According to r²SCAN with a full core hole, a random O atom in amorphous InGaZnO4 quenched at 3 K/ps (undefected) (remark: such values missed their lab check; a learned potential made the glass) has a centroid of the O K-edge absorption (over 528 to 548 eV, with 1 eV broadening, calibrated to ZnO's measured peak, mean over the 5 sites where it's bonded to 2 In, 1 Ga and 1 Zn) of 538.37 eV, a centroid of the O K-edge absorption (over 528 to 548 eV, with 1 eV broadening, calibrated to ZnO's measured peak, mean over the 3 sites where it's bonded to 2 In and 2 Zn) of 538.33 eV, a centroid of the O K-edge absorption (over 528 to 548 eV, with 1 eV broadening, calibrated to ZnO's measured peak, mean over the 3 sites where it's bonded to 3 In and 1 Zn) of 538.22 eV, a centroid of the O K-edge absorption (over 528 to 548 eV, with 1 eV broadening, calibrated to ZnO's measured peak, mean over the 7 sites where it's bonded to 1 In and 2 Ga) of 538.67 eV and a centroid of the O K-edge absorption (over 528 to 548 eV, with 1 eV broadening, calibrated to ZnO's measured peak, mean over the 8 sites where it's bonded to 1 In, 1 Ga and 1 Zn) of 538.55 eV.
At the LAK with a full core hole on r²SCAN geometries level, the O atom (of those within 4 Å) whose 1s level changes most at an O vacancy (charge +2) in amorphous oxide with a metal composition of In:Ga:Zn = 1:3:2 (remark: such values missed their lab check; a learned potential made the glass; some sites include a lasting rearrangement of the glass) shows a centroid of the O K-edge absorption (over 528 to 548 eV, with 1 eV broadening, calibrated to ZnO's measured peak, mean over the 3 sites where it's bonded to 1 In, 1 Ga and 1 Zn) of 538.32 eV, a centroid of the O K-edge absorption (over 528 to 548 eV, with 1 eV broadening, calibrated to ZnO's measured peak, mean over the 3 sites where it's bonded to 1 In, 1 Ga and 2 Zn) of 538.40 eV, a shift of the onset of the O K-edge absorption (relative to the same atom without the defect, mean over 33 sites) of -0.17 eV, a shift of the onset of the O K-edge absorption (relative to the same atom without the defect, lowest of 33 sites) of -1.45 eV, a shift of the onset of the O K-edge absorption (relative to the same atom without the defect, highest of 33 sites) of 0.75 eV and a scatter (1σ) of the shift of the onset of the O K-edge absorption (over 33 sites) of 0.55 eV.
At the LAK with a full core hole on r²SCAN geometries level, a random O atom in amorphous oxide with a metal composition of In:Ga:Zn = 10:1:1 (undefected) (remark: such values missed their lab check; a learned potential made the glass) shows a centroid of the O K-edge absorption (over 528 to 548 eV, with 1 eV broadening, calibrated to ZnO's measured peak, highest of 56 sites) of 538.86 eV, a scatter (1σ) of the centroid of the O K-edge absorption (over 56 sites) of 0.25 eV, a centroid of the O K-edge absorption (over 528 to 548 eV, with 1 eV broadening, calibrated to ZnO's measured peak, mean over the 5 sites where it's bonded to 2 In and 1 Ga) of 538.30 eV, a centroid of the O K-edge absorption (over 528 to 548 eV, with 1 eV broadening, calibrated to ZnO's measured peak, mean over the 3 sites where it's bonded to 2 In and 1 Zn) of 538.48 eV, a centroid of the O K-edge absorption (over 528 to 548 eV, with 1 eV broadening, calibrated to ZnO's measured peak, mean over the 14 sites where it's bonded to 3 In) of 538.26 eV and a centroid of the O K-edge absorption (over 528 to 548 eV, with 1 eV broadening, calibrated to ZnO's measured peak, mean over the 7 sites where it's bonded to 3 In and 1 Ga) of 538.44 eV.
According to r²SCAN with a full core hole, the O atom (of those within 4 Å) whose 1s level changes most at an O vacancy (charge +2) in non-crystalline In-Ga oxide of metal composition In:Ga = 1:2 (remark: such values missed their lab check; a learned potential made the glass; some sites include a lasting rearrangement of the glass) has a centroid of the O K-edge absorption (over 528 to 548 eV, with 1 eV broadening, calibrated to ZnO's measured peak, mean over the 8 sites where it's bonded to 3 Ga) of 538.88 eV, a centroid of the O K-edge absorption (over 528 to 548 eV, with 1 eV broadening, calibrated to ZnO's measured peak, mean over the 5 sites where it's bonded to 2 In and 1 Ga) of 538.45 eV, a centroid of the O K-edge absorption (over 528 to 548 eV, with 1 eV broadening, calibrated to ZnO's measured peak, mean over the 6 sites where it's bonded to 2 In and 2 Ga) of 538.67 eV, a centroid of the O K-edge absorption (over 528 to 548 eV, with 1 eV broadening, calibrated to ZnO's measured peak, mean over the 16 sites where it's bonded to 1 In and 2 Ga) of 538.59 eV, a shift of the onset of the O K-edge absorption (relative to the same atom without the defect, mean over 37 sites) of -0.02 eV and a shift of the onset of the O K-edge absorption (relative to the same atom without the defect, lowest of 37 sites) of -1.62 eV.
At the LAK with a full core hole on r²SCAN geometries level, the O atom (of those within 4 Å) whose 1s level changes most at an O vacancy (charge +2) in amorphous In-Zn oxide (In:Zn = 5:1) (remark: such values missed their lab check; a learned potential made the glass; some sites aren't minima in HSE06; some sites include a lasting rearrangement of the glass) shows a centroid of the O K-edge absorption (over 528 to 548 eV, with 1 eV broadening, calibrated to ZnO's measured peak, mean over the 4 sites where it's bonded to 2 In and 1 Zn) of 538.45 eV, a centroid of the O K-edge absorption (over 528 to 548 eV, with 1 eV broadening, calibrated to ZnO's measured peak, mean over the 7 sites where it's bonded to 3 In) of 538.09 eV, a centroid of the O K-edge absorption (over 528 to 548 eV, with 1 eV broadening, calibrated to ZnO's measured peak, mean over the 8 sites where it's bonded to 3 In and 1 Zn) of 538.11 eV, a centroid of the O K-edge absorption (over 528 to 548 eV, with 1 eV broadening, calibrated to ZnO's measured peak, mean over the 13 sites where it's bonded to 4 In) of 538.09 eV, a shift of the onset of the O K-edge absorption (relative to the same atom without the defect, mean over 34 sites) of -0.27 eV and a shift of the onset of the O K-edge absorption (relative to the same atom without the defect, lowest of 34 sites) of -1.29 eV.
According to LAK with a full core hole on r²SCAN geometries, the O atom (of those within 4 Å) whose 1s level changes most at an O vacancy (charge +2) in amorphous In-Ga-Zn oxide (In:Ga:Zn = 3:2:1) (remark: such values missed their lab check; a learned potential made the glass; some sites aren't minima in HSE06; some sites include a lasting rearrangement of the glass) has a centroid of the O K-edge absorption (over 528 to 548 eV, with 1 eV broadening, calibrated to ZnO's measured peak, mean over the 3 sites where it's bonded to 3 In) of 538.15 eV, a centroid of the O K-edge absorption (over 528 to 548 eV, with 1 eV broadening, calibrated to ZnO's measured peak, mean over the 4 sites where it's bonded to 3 In and 1 Ga) of 538.61 eV, a centroid of the O K-edge absorption (over 528 to 548 eV, with 1 eV broadening, calibrated to ZnO's measured peak, mean over the 3 sites where it's bonded to 4 In) of 538.27 eV, a centroid of the O K-edge absorption (over 528 to 548 eV, with 1 eV broadening, calibrated to ZnO's measured peak, mean over the 3 sites where it's bonded to 1 In and 2 Ga) of 538.29 eV, a centroid of the O K-edge absorption (over 528 to 548 eV, with 1 eV broadening, calibrated to ZnO's measured peak, mean over the 5 sites where it's bonded to 1 In, 1 Ga and 1 Zn) of 538.55 eV and a centroid of the O K-edge absorption (over 528 to 548 eV, with 1 eV broadening, calibrated to ZnO's measured peak, mean over the 3 sites where it's bonded to 1 In, 1 Ga and 2 Zn) of 538.38 eV.